First-principles data

A surface O atom (bonded to 3 Y; 0.3 Å below the surface's top heavy atom; one of 12 alike) of bare (111) surface of cubic bixbyite Y2O3 was studied in PBEsol ΔSCF on r2SCAN+rVV10 geometries (remark: its lab check passed, but had no case like this), where its O 1s XPS binding energy on the vacuum scale with single-line experimental calibration equals 533.34 eV and its ΔEB(O 1s) relative to the substrate line equals -0.70 eV.
A Si atom (bonded to 4 O at 1.57 to 1.76 Å; 2.6 Å from the defect's centre; 5.4 Å into the amorphous SiO2 from the interface at the C face (000-1) of 4H-SiC) at an O vacancy (charge +2; 3.8 Å into the amorphous SiO2 from the interface at the C face (000-1) of 4H-SiC) in a stack of SiO2 on 4H-SiC(0001) and (000-1) was studied in HSE06 (remark: one small model of the interface; atoms move off their sites), where its IAO partial charge on Si in the ground state equals 1.86 e.
A Hf atom (bonded to 7 O at 2.04 to 2.61 Å; 3.4 Å into the amorphous HfO2 from the interface) in a stack of bilayer of a-HfO2 on top of a-Al2O3 was studied in PBEsol ΔSCF on HSE06 geometries (remark: atoms' shifts narrowly missed their lab check; one small model of the interface; the frozen core made Hf's shifts 21% too large in test molecules), where its hafnium 4f binding energy minus its average over the interior of the amorphous HfO2 layer equals 0.23 eV, its initial-state Hf 4f core-level shift with respect to the average line position inside the a-HfO2 equals 0.22 eV and its final-state term of ΔEB(Hf 4f) relative to the mean line inside the a-HfO2 equals 0.01 eV.
the gas-phase reaction AlMe2Cl(NCMe) → AlMe2Cl + MeCN (NCMe: acetonitrile) was studied in CCSD(T)//PBE0-D3(BJ), where its bond dissociation enthalpy at 298 K equals 81.8 kJ mol⁻¹.